Calculated properties

At the RPBE//rev-vdW-DF2 level, the reaction Ru(CH2CHCH2)2(cod)* → Ru(cyclo[CCH2CH2CHCHCH2CH2CH])(CH2CHCH2)2* + H* on Ru(0001) precovered with 7.5 NH per nm² (1.59 nm² cell, cod: 1,5-cyclooctadiene) (remark: the layer has a lower arrangement that the search missed; it binds differently on the clean surface) shows a transition-state energy relative to that on the clean surface, both referenced to the gas phase of 1.08 eV.